DFT results

Compound & Space group & Method & Remark & Energy of mixing from CdCN2 and HgCN2 in the R-3m structure [meV/atom] \\
\hline
Cd$_{2}$HgC$_{3}$N$_{6}$ & C2/m & B1WC & doubtful: it includes the strain energy of another functional's geometry & -0.185 \\